[PBE] Cs2WF4Cl2 (space group P4/mmm): formation energy = -1.78 eV per atom
[PBEsol] yttrium orthoaluminate (space group Imma, no. 74): calculated smallest direct gap = 4.309 eV